Computed values

hybrid DFT (HSE06) run on BaPdSe (barium palladium selenide) in Cmcm finished: mean atomic volume = 25.6 A^3/atom
DFT-PBEsol run on Cs3AuBr2 (cesium gold bromide) in I4/mmm finished: mean atomic volume = 45.9 A^3/atom
PET-OMat-S (machine-learned potential) run on P2S2Se in Immm finished: mean atomic volume = 19.0 A^3/atom
r2SCAN+D3(BJ) run on Te2O2SeS in Pm finished: maximum zone-centre phonon frequency ω_max of the modelled cell = 621.2 1/cm
DFT (r2SCAN) run on Ga7P2Bi4Sb in R3m finished: ΔEf = -0.10 eV per atom
DFT-PBEsol run on EuCuSF in P4/nmm (remark: without LO-TO splitting) finished: highest-frequency Γ mode without LO–TO splitting = 322 1/cm
SCAN+rVV10 run on thortveitite-type cadmium pyrovanadate finished: ΔEf = -2.23 eV per atom
HSEsol run on ZrPd2P2 (zirconium palladium phosphide) in P-3m1 finished: density of states within about 0.2 eV of the Fermi energy = 0.508 states/eV per atom